First-principles data

## Cu (space group Fm-3m), Br randomly substituted for Cu, concentration of 5.8 per 100 host sites, no thermal vibrations, isotropic average
r2SCAN + Kubo-Greenwood on PBEsol geometries results
residual resistivity: 51.6 μΩ cm
residual resistivity per defect concentration: 8.9 μΩ cm per % of sites

## W (space group Im-3m), Zr randomly substituted for W, concentration of 6.0 per 100 host sites, no thermal vibrations, isotropic average
r2SCAN + Kubo-Greenwood on PBEsol geometries results
remark: spin-orbit coupling, which is left out, would probably raise it
residual resistivity: 9.9 μΩ cm
residual resistivity per defect concentration: 1.7 μΩ cm per % of sites

## Mo (space group Im-3m), Ti randomly substituted for Mo, concentration of 12.0 per 100 host sites, no thermal vibrations, isotropic average
r2SCAN + Kubo-Greenwood on PBEsol geometries results
remark: the extrapolation to zero broadening is over 20% unsure
residual resistivity: 9.8 μΩ cm
residual resistivity per defect concentration: 0.82 μΩ cm per % of sites

## Rh (space group Fm-3m), Pt randomly substituted for Rh, concentration of 5.8 per 100 host sites, no thermal vibrations, isotropic average
r2SCAN + Kubo-Greenwood on PBEsol geometries results
remark: the extrapolation to zero broadening is over 20% unsure; may be somewhat high, as the method gives the perfect crystal a resistivity too; spin-orbit coupling, which is left out, would probably raise it
residual resistivity: 1.3 μΩ cm
residual resistivity per defect concentration: 0.23 μΩ cm per % of sites

## Al2Cu (space group I4/mcm), Mg randomly substituted for Al, c = 11.9/100 per lattice site, or 18% relative to Al sites only, static ions, directional average
LDA + Kubo-Greenwood on PBEsol geometries results
residual resistivity: 19.4 μΩ cm
residual resistivity per defect concentration: 1.6 μΩ cm per % of sites

## NiSi2 (space group Fm-3m), Al randomly substituted for Si, c = 5.8/100 per lattice site, or 9% relative to Si sites only, static ions, directional average
r2SCAN + Kubo-Greenwood on PBEsol geometries results
remark: the extrapolation to zero broadening is over 20% unsure; may be somewhat high, as the method gives the perfect crystal a resistivity too
residual resistivity: 8.1 μΩ cm
residual resistivity per defect concentration: 1.4 μΩ cm per % of sites

## Co2Si (space group Pnma), random vacancies on the Co sublattice, 12.0 defects per 100 total sites or 18% of Co sites, initial moments parallel, no phonons, isotropic average, spin-up and spin-down conductivities summed
PBEsol + Kubo-Greenwood results
remark: may be somewhat high, as the method gives the perfect crystal a resistivity too; spin mixing could raise it; the host has few or slow carriers, so it may be off severalfold; any ferromagnetism of this host is weak, and may not be real; a cell changed shape, which a film might not allow
residual resistivity: 181 μΩ cm
residual resistivity per defect concentration: 15 μΩ cm per % of sites

## ZrSi2 (space group Cmcm), randomly placed Si atoms on Zr sites, 11.8 per 100 lattice sites, or 35% of the Zr sites, atoms at rest, averaged over directions
PBEsol + Kubo-Greenwood results
remark: the lattice partly rebuilt itself on relaxing; not fully relaxed
residual resistivity: 149 μΩ cm
residual resistivity per defect concentration: 13 μΩ cm per % of sites

## Ta (space group Im-3m), randomly placed Zr atoms on Ta sites, 12.0 per 100 lattice sites, atoms at rest, averaged over directions
LDA + Kubo-Greenwood on PBEsol geometries results
remark: spin-orbit coupling, which is left out, would probably raise it
residual resistivity: 9.9 μΩ cm
residual resistivity per defect concentration: 0.83 μΩ cm per % of sites

## Ni2Si (space group Pnma), Ni randomly substituted for Si, 6.2 defects per 100 total sites or 19% of Si sites, initial moments parallel, no phonons, isotropic average, spin-up and spin-down conductivities summed
r2SCAN + Kubo-Greenwood on PBEsol geometries results
remark: spin mixing could raise it; this functional tends to overestimate metals' moments
residual resistivity: 81.9 μΩ cm
residual resistivity per defect concentration: 13 μΩ cm per % of sites

## AlCo (space group Pm-3m), C atoms randomly occupying interstitial sites, 11.8 per 100 host sites, ferromagnetic initial configuration, static lattice, directionally averaged, two-current model
LDA + Kubo-Greenwood on PBEsol geometries results
remark: not checked against measurements; spin mixing could raise it; a cell changed shape, which a film might not allow; not fully relaxed
residual resistivity: 158 μΩ cm
residual resistivity per defect concentration: 13 μΩ cm per % of sites

## Ir (space group Fm-3m), F randomly substituted for Ir, concentration of 12.0 per 100 host sites, no thermal vibrations, isotropic average
LDA + Kubo-Greenwood on PBEsol geometries results
remark: the lattice partly rebuilt itself on relaxing
residual resistivity: 54.3 μΩ cm
residual resistivity per defect concentration: 4.5 μΩ cm per % of sites

## Cu2Al3 (space group P-3m1), randomly placed Al vacancies, 6.0 per 100 lattice sites, or 10% of the Al sites, atoms at rest, averaged over directions
LDA + Kubo-Greenwood on PBEsol geometries results
remark: over 15% unsure, as the sampled cells differ
residual resistivity: 33.4 μΩ cm
residual resistivity per defect concentration: 5.6 μΩ cm per % of sites

## Al2La (space group Fd-3m), randomly placed La atoms on Al sites, 5.9 per 100 lattice sites, or 9% of the Al sites, atoms at rest, averaged over directions
LDA + Kubo-Greenwood on PBEsol geometries results
remark: from only two cells
residual resistivity: 127 μΩ cm
residual resistivity per defect concentration: 22 μΩ cm per % of sites

## CoSi2 (space group Fm-3m), F randomly substituted for Co, c = 2.9/100 per lattice site, or 9% relative to Co sites only, static ions, directional average
r2SCAN + Kubo-Greenwood on PBEsol geometries results
remark: many defects may have changed form on relaxing; not fully relaxed
residual resistivity: 74.0 μΩ cm
residual resistivity per defect concentration: 26 μΩ cm per % of sites